Calculated properties

crystal	symmetry	case	method	remark	result
Si0.5Ge0.5(100) surface with OH bound to the Si atom and H to the Ge atom of each dimer, on alternating sides of the row	-	surface Si atom (bonded to O, Si and Ge, and to C of the adsorbate; 1.5 Å below the adsorbate-free surface's top heavy atom) beside reacted hexafluorobutadiene (inserted into a surface Ge-Si bond), adsorbate coverage of 0.82 per nm²	r2SCAN+rVV10	one random arrangement of the alloy; other products may be lower	Si-O bond distance 1.65 Å; d_Si-Si 2.35 Å; Si-Ge bond distance 2.40 Å; Si–C bond length to the adsorbate 1.98 Å
Ru(0001)-(2×2) with 0.25 ML of O in hcp sites	-	Si atom (in a molecule with no bond to the surface; bonded to O and 3 C) of intact adsorbed SiMe3(OMe), adsorbate coverage of 0.99 per nm²	r2SCAN+rVV10	-	Si-O bond distance 1.68 Å; Si-C bond distance 1.86 Å; height along the surface normal, measured from the adsorbate-free slab's topmost heavy atom 2.5 Å
zinc-blende InP	F-43m	nearest-neighbor O_P–Si_In pair, charge state +2, Cs symmetry	PBEsol at r2SCAN's lattice	the defect has a further local mode, which wasn't calculated	d(Si–O) at the defect (64-atom host supercell, 1 k-point) 1.633 Å
rutile GeO2	P42/mnm	nearest-neighbor Si_Ge–V_O pair, defect charge 0, point group C2v	HSE06 at r2SCAN's lattice	-	minimum Si-O bond distance at the defect site 1.673 Å